compound  space group  method  result
MoRu3  P63/mmc  LDA (VWN)  density of electronic states g(E) within roughly 0.2 eV on either side of the Fermi level 0.934 states/eV per atom
trigonal ordered Cd0.5Hg0.5Se0.5Te0.5  P3m1  Stillinger-Weber (force field)  lowest optical phonon frequency at Γ (imaginary shown as negative) 50.71 cm^-1